Simulation summary

cubic C (Fd-3m, No. 227), substitutional Au atom, charge +1, spin 1, about C3v symmetry, nucleus: C with 3 C at 1.49 to 1.51 Å and 1 Au at 1.90 Å, 1.9 Å from the atom with the most spin, mean of 3 alike by PBEsol on HSE06 geometries => isotropic ¹³C hyperfine coupling a 12.3 MHz, axial ¹³C hyperfine coupling b (A∥ = a + 2b) 18.6 MHz, net spin on the atom (in its Voronoi cell) 0.307 electrons
4H-SiC (P63mc), Ga on Si's site next to interstitial F, 4H polytype, charge -1, spin 1/2, on the hexagonal site of Si, about C1 symmetry, nucleus: C with 4 Si at 1.87 to 1.89 Å, 2.82 Å from the atom with the most spin by HSE06 (remark: this charge is never the stable one) => isotropic ¹³C hyperfine coupling a 23.8 MHz, axial ¹³C hyperfine coupling b (A∥ = a + 2b) 5.93 MHz, net spin on the atom (in its Voronoi cell) 0.055 electrons, net s spin on the atom (in its PAW sphere) 0.004 electrons, net p spin on the atom (in its PAW sphere) 0.031 electrons